First-principles data

Task: estimate the rVV10 result for InSnGaF6 in P3.
Answer: electron band mass 0.63 m_0